First-principles data

## CuHgSI [Pna2₁]
HSE06 results
calculated Eg: 1.80 eV

## KCa₄(BO₃)₃ [Ama2]
HSE06 results
calculated Eg: 6.49 eV

## zinc-blende cadmium telluride [F4̄3m]
HSE06 results
calculated Eg: 1.54 eV
expt.: band gap 1.45 eV (298 K)

## K2HfCl6 [P21/c]
r2SCAN results
calculated Eg: 4.73 eV

## LiZnSi2P [R3m]
HSE06 results
calculated Eg: 0.76 eV

## NaNbTe₂ [R3m]
HSE06 results
calculated Eg: 0.87 eV

## SnS [P21/m]
HSE06 results
calculated Eg: 0.63 eV
expt.: SnS (phase not stated): band gap 1.11 eV (77 K, optical absorption)

## thortveitite-type zinc diphosphate
HSE06 results
calculated Eg: 5.89 eV

## ordered Ba₀.₅Sr₀.₅TeO₃ [P1]
DD-r2SCANH with spin-orbit coupling results
calculated Eg: 6.07 eV

## calcium orthostannate (Ca₂SnO₄) [Pbam]
r2SCAN results
calculated Eg: 3.52 eV
expt.: band gap 5.05 eV

## Bi2InSe4Cl [R3m]
HSE06 results
calculated Eg: 1.46 eV

## Pt₅InP [P4/mmm]
r2SCAN results
calculated Eg: 0.00 eV